First-principles data

When the first intermediate along the Si–N bond-breaking pathway for Si(OH)3-NHSiF3 (SiN_x cluster model) + HF in water (3 further explicit waters, etchant at 1 mol/L, associative path; at this point: adduct) is calculated with ωB97M-V/SMD//B3LYP-D4, the Wiberg index of the scissile Si–N bond to the leaving group is 0.67, the IAO atomic charge at the Si centre is 1.89 e, the net atomic charge of the leaving N from IAO population analysis is -1.22 e and the Si-F Wiberg bond order (new bond) is 0.44.
We ran r2SCAN with semicore states on an O atom (bonded to 1 Ga and 3 Zn at 1.84 to 2.03 Å) in amorphous Ga-Zn oxide (Ga:Zn = 1:1) (defect-free, quenched sample 1) (remark: such values missed their lab check; a learned potential made the glass) and found that its C_Q (e²qQ/h) of ¹⁷O is 1.85 MHz.
When substitutional P on the In site in freestanding InSe monolayer is calculated with dielectric-dependent range-separated hybrid r2SCAN (remark: such values missed their lab check), the (2+/+) double donor level above the valence band is 0.77 eV, the (2+/+) double donor level below the conduction band is 2.41 eV, the Fermi-level position of the +2/+1 charge-state transition, with the vacuum level as zero is -6.18 eV, the (+/0) donor level above the valence band is 1.01 eV, the (+/0) donor level below the conduction band is 2.16 eV and the Fermi-level position of the +1/0 charge-state transition, with the vacuum level as zero is -5.93 eV.
When the reaction Ni(dmap)* + H* → Ni* + Hdmap* on Si-terminated NiSi2(111) (Hdmap: 1-dimethylamino-2-propanol, dmap: 1-dimethylamino-2-propoxide) is calculated with optB88-vdW//rev-vdW-DF2 (remark: this method puts whole depositions too far uphill), the ΔE of reaction with adsorbates at infinite separation is 1.36 eV.
When a neutral Ca atom interacting with a neutral As atom in vacuum (most stable electronic state found, E = 0 for the dissociated atoms) is calculated with scalar-relativistic r2SCAN (remark: not checked against measurements), the interaction energy ΔE_int at 1.8 Å is 3.378 eV, the interaction energy ΔE_int at 2 Å is 0.522 eV, the interaction energy ΔE_int at 2.2 Å is -0.697 eV and the interaction energy ΔE_int at 2.4 Å is -1.441 eV.
When Cl at an interstitial site in Ge4Se3S in No. 2 (ordered alloy, elemental reference states for all atomic chemical potentials) is calculated with rev-vdW-DF2 with HSE06 band edges (remark: a lower state may be missing; not converged with the cell's size; not checked against measurements), the energy of defect formation with the Fermi level at the gap centre is -0.12 eV and the equilibrium charge state for a mid-gap Fermi level is -1 e.
We ran RPBE on r2SCAN geometries on Nb_Ir at the (110) APB in IrAl in No. 221 (R = 1/2[1-11], after in-plane sliding away from the ideal structure) (remark: not checked against measurements; the guest's magnetic state differs between sites) and found that its ΔE_seg (site adjacent to the fault plane, nearest position, negative = segregation favored) is -0.698 eV.
We ran r2SCAN with HSE06 band edges on a substitutional Li impurity at the C site in 4H-silicon carbide (Wyckoff 2a site, 4-fold coordinated by Si, mean neighbour distance 1.89 Å) (remark: a further charge may be stable) and found that its maximum stable charge state is 3 e and its lowest stable charge state is -1 e.
We ran ωB97M-V//ωB97X-D3(BJ) on the gas-phase dissociative ionization e⁻ + ZrF(OH)3 → ZrF(OH)2⁺ + OH + 2 e⁻ (remark: not checked against measurements) and found that its thermochemical onset at 0 K is 12.23 eV.
When the reaction SiH3N(C(CH3)(NCH3))(CH3)* → Me-amd* + SiH3* on Sc/Si-terminated ScSi(010) (axes c < a < b) (Me-amd: N,N'-dimethylacetamidinate) is calculated with harmonic transition-state theory on optB88-vdW//rev-vdW-DF2 (remark: the same calculation in rev-vdW-DF2 missed its lab check on barriers; it probably has a faster way to split), the log₁₀ of the forward rate constant kf (s⁻¹) at 200 °C is 12.1, the log₁₀ of the forward rate constant kf (s⁻¹) at 300 °C is 12.4, the log₁₀ of the forward rate constant kf (s⁻¹) at 400 °C is 12.6 and the log10 of the reactive sticking coefficient at 300 °C is 0.0.
We ran r2SCAN on interstitial O in amorphous In-Ga-Zn oxide (In:Ga:Zn = 3:2:1) (charge 0, as a peroxide ion, with O bonded to In at 2.15 Å, Zn at 2.17 Å, In at 2.55 Å, and O bonded to Ga at 1.88 Å, Zn at 2.19 Å) (remark: a learned potential made the glass) and found that its interatomic distance in the O–O bond is 1.492 Å, its highest harmonic LVM wavenumber of the defect in a rigid host is 866 cm^-1 and its ⟨q_Bader⟩ of those O atoms is -0.70 e.
When an O atom (bonded to C, and to Rh of the surface) of intact adsorbed HCOOH on bare Rh(111) (coverage 1.01 per nm²) is calculated with r2SCAN ΔSCF on r2SCAN+rVV10 geometries (remark: not checked against measurements; at best metastable, as a reacted form is lower), the O 1s BE shift (after adding the work function of the surface without adsorbates, reference: O attached to C in HCOOH vapor) is -1.46 eV, the initial-state term of ΔEB(O 1s) relative to O attached to C in HCOOH gas, after adding the work function Φ of the adsorbate-free surface is 1.95 eV and the O 1s BE shift due to final-state effects, referenced to O bound to C in HCOOH vapor (WF of the adsorbate-free surface added to the BE) is -3.41 eV.
We ran r2SCAN-D4//ωB97X-D3(BJ) on the dissociation of gaseous Al(AsH3) into Al and AsH3 (remark: not checked against measurements) and found that its 0 K bond dissociation energy is 0.33 eV.
We ran r2SCAN+rVV10 on the band of the Si-P stretch of PH2 bonded to Si (mixed with the motion of the slab's own bonds; one mode per cell) at the reacting site after the step PH3(g) → PH2* + H* (at the two atoms of one dimer (bare Si and bare Ge)) on clean, 2×1-reconstructed (001) face of silicon (computational cell 2.4 nm² in area) (remark: the product may have lower forms) and found that its harmonic vibrational wavenumber ν̃ is 465 cm^-1.
We ran r2SCAN+rVV10 on wurtzite-type AlN with calcium substituted on 16.7% and hafnium on 16.7% of the cation sites ((0001) film, in-plane biaxial strain +1%, a single quasi-random Al32Ca8Hf8N48 configuration) (remark: this method missed its lab check) and found that its ion-clamped dielectric constant perpendicular to c is 4.96 and its ε∞,∥ is 5.14.
We ran HSE06 on r2SCAN+rVV10 geometries on a stack of α-In2Se3-type Ga2Se3 (fourfold side down), α-In2Se3-type Ga2Se3 (fourfold side up) and α-In2Se3-type Ga2Se3 (fourfold side down) (bottom to top) in AbBcA BcAaB AbBcA stacking (stacking sequence read from the bottom up, capital letters denote anions) (remark: not checked against measurements) and found that its calculated band gap is 1.6 eV.
When the aqueous cleavage of the Si-Si bond of SiH2-SiH2 in the ring SiH2(SiH2)3 (a cluster model of amorphous silicon) by HF (3 additional explicit H₂O, etchant at 1 mol L⁻¹, associative reaction path) is calculated with r2SCAN-D4/SMD//B3LYP-D4 (remark: this method missed its lab check), the activation free energy at 25 °C (largest rise from the reactants or any earlier minimum) is 68.1 kJ/mol and the lg(k/s⁻¹) per bond from Eyring theory at 25 °C and c(etchant) = 1 mol/L is 0.9.
We ran rev-vdW-DF2 on NH on P's site in free-standing monolayer phosphorene (remark: not checked against measurements) and found that its formation energy when neutral (from N2 gas, H2 gas and black P) is 0.79 eV and its formation energy when neutral (with P from the monolayer itself and the rest from the elements) is 0.90 eV.
We ran rev-vdW-DF2 on CH3O adsorbed on Ru(0001) and found that its q_ads (Bader) is -0.46 e, its work function change upon adsorption at one adsorbate per 1.02 nm² is -0.60 eV and its highest-frequency harmonic mode of the adsorbate is 3017 cm^-1.
When the gas-phase reaction MoCl4 + H2 → MoHCl3 + HCl is calculated with transition-state theory on ωB97M(2)//PBE0-D3(BJ) (remark: not checked against measurements; oxidative addition wasn't searched), the base-10 logarithm of the per-molecule reaction rate in s⁻¹ at 200 °C and p(co-reactant) = 100 Pa is -9.9, the base-10 logarithm of the per-molecule reaction rate in s⁻¹ at 300 °C and p(co-reactant) = 100 Pa is -7.3 and the base-10 logarithm of the per-molecule reaction rate in s⁻¹ at 400 °C and p(co-reactant) = 100 Pa is -5.5.
When Pt substituting for one Si atom at a depth of 0.3 Å in Ni/Si-terminated NiSi(111) (axes chosen so that b < a < c) is calculated with rev-vdW-DF2, the perpendicular height of platinum measured from the outermost atoms of the clean surface is -0.08 Å, the deviation of the platinum atom from the regular lattice position is 0.80 Å, the closest platinum–silicon contact distance is 2.45 Å, the closest platinum–nickel contact distance is 2.50 Å, the Bader charge of the platinum atom is -0.68 e and the maximum host-atom displacement is 0.33 Å.
We ran rev-vdW-DF2 on AlH3F(ads) + TiF3(ads) → TiHF3(ads) + AlH2F(ads) on Al-terminated γ-TiAl(110) (remark: the barrier may be far too high, as the path may not begin at the reactant's lowest pose; the path may not begin at the reactant's pose) and found that its Al-H bond length in the transition state (breaking bond) is 2.12 Å, its TS H···Ti distance (bond formation) is 2.77 Å, its ν_imag of the transition state (magnitude, slab frozen) is 452 cm^-1, its transition-state net Bader charge of the adsorbate is -3.22 e and its change in forward activation energy on including zero-point energy is -0.06 eV.
When outward diffusion of O at the ferromagnetic Co(0001) surface (2.1 O atoms/nm², from its most stable site 2.15 to 4.3 Å deep to that up to 2.15 Å deep) is calculated with RPBE on rescaled rev-vdW-DF2 geometries, the energy barrier for the entire pathway, neglecting zero-point vibrational energy is 1.56 eV.
When an In atom (bonded to 5 O; to 6 O without the defect; 2.74 Å from the defect) at interstitial H (charge -1; as a hydroxyl; nearest metals Ga at 2.4 Å, In at 2.6 Å, In at 2.7 Å, Ga at 2.8 Å and Ga at 2.9 Å) in amorphous InGaO_x (In/Ga = 1/1) is calculated with r2SCAN (remark: not checked against measurements; a learned potential made the glass; the structure isn't a minimum in HSE06; metals trap two of the electrons, and in HSE06 such forms are almost never as stable as charge +1; includes a lasting rearrangement of the glass; without the cell's charged background, about 0.2 eV higher per unit of positive charge; with the core hole its sign may differ), the initial-state ΔBE(In 1s) vs. the In mean in the defect-free film is -0.18 eV and the In 1s BE shift (initial state only, same atom, defective minus pristine) is 0.33 eV.
When interstitial O in amorphous In-Zn oxide (In:Zn = 5:1) (at a site where it rests at charge 0 as a peroxide ion, with O bonded to In at 2.19 Å, In at 2.20 Å, In at 2.64 Å, and O bonded to In at 2.13 Å, In at 2.29 Å) is calculated with DD-PBE0 (remark: a learned potential made the glass; not checked against measurements, and a related check on crystals missed; a single hole may be bound too weakly; one site in one model; includes a lasting rearrangement of the glass), the (0/−) acceptor level below the conduction band is 0.18 eV and the (0/−) acceptor level above the valence band is 2.36 eV.
We ran r2SCAN on a Zn atom (bonded to 4 O; to 5 O without the defect; 3.70 Å from the defect) at an O vacancy holding one H (charge -1; as H on metal; the missing O was bonded to 3 In and 1 Zn; nearest metals In at 1.7 Å, In at 2.1 Å, In at 2.5 Å, In at 2.7 Å and Zn at 3.7 Å) in amorphous InGaZnO_x (In/Ga/Zn molar ratio 3/1/2) (remark: not checked against measurements; a learned potential made the glass; it may ionize in a larger cell; metals trap two of the electrons, and in HSE06 such forms are almost never as stable as charge +1; without the cell's charged background, about 0.2 eV higher per unit of positive charge; with the core hole its sign may differ) and found that its initial-state ΔBE(Zn 1s) vs. the Zn mean in the defect-free film is -0.18 eV and its Zn 1s BE shift (initial state only, same atom, defective minus pristine) is 0.02 eV.
We ran r2SCAN+rVV10 on the reaction Si-O + H2 → Si-H + H-O of one molecule with one Si-O bond in PSG with a 1:8 P:Si atomic ratio (modeled as Si32P4O74) (attack on the Si of an SiO4 unit at one 1.63 Å bond chosen for a low saddle point, leaving O shared by 2 Si with a bridging angle of 127°) (remark: this method missed its lab check on reaction energies; the glass is a bond-switching model) and found that its ΔG of reaction at 25 °C, 1 bar per gas is 1.46 eV, its ΔG of reaction at 400 °C, 1 bar per gas is 1.91 eV and its ΔG of reaction at 900 °C, 1 bar per gas is 2.50 eV.
When formation of the AsO2⁻ product ion from gas-phase AsO2(OH)⁻ by OH loss is calculated with ωB97M-V//ωB97X-D3(BJ) (remark: not checked against measurements), the reaction energy for dissociation at 0 K is 2.00 eV.
We ran HISS on a substitutional Mn impurity at the Hf site in monoclinic hafnia in No. 14 (total spin moment of 4 μB in the -1 charge state and 5 μB in the -2 charge state) and found that its ΔQ in the one-dimensional configuration coordinate diagram (-1/-2) is 2.86 amu^½ Å and its largest single-atom relaxation between charge states -1 and -2 is 0.24 Å.
When N at an interstitial site in cubic boron arsenide (defect charge of +1) is calculated with r2SCAN, the d(N–B) to the closest B atom is 1.38 Å and the nearest-neighbor N–As distance (2 As atoms) is 1.86 Å.
When an O atom (neighbours In at 2.08 Å (which has 5 O), In at 2.11 Å (5 O), In at 2.24 Å (6 O), In at 2.29 Å (7 O); 2.52 Å from the defect) at interstitial H (charge -1; as H on metal; nearest metals In at 1.9 Å, In at 2.0 Å, In at 2.8 Å, In at 2.8 Å and In at 3.3 Å) in In2O3 in the amorphous phase is calculated with r2SCAN (remark: such values missed their lab check; a learned potential made the glass; usually not the lowest form at this charge; the sign means little, as η is near 1), the C_Q (e²qQ/h) of ¹⁷O is -2.22 MHz and the EFG asymmetry parameter η is 0.99.
When indium phosphide in No. 216 (under (111)[11-2] shear, all other stress components relaxed) is calculated with RPBE (remark: not checked against measurements), the engineering shear strain at peak shear stress is 38.5 %.